formula  case  functional  remark  Si segregation energy relative to the slab centre (negative if favourable) [eV per Si]
vacuum-separated HfO₂ (111) slab containing 6 cation planes and constructed from the non-centrosymmetric orthorhombic structure (space group Pca2_1)  polar axis: c, cell: 1×2 (90 Å²), adsorbates per cell: 2 OH⁻ on the positive face and 2 H⁺ on the negative, doping per cell: 1 Si_Hf, dopant position: outermost cation layer of the negative face  PBEsol on r2SCAN+rVV10 geometries  the same calculation in r2SCAN+rVV10 missed its lab check  -1.180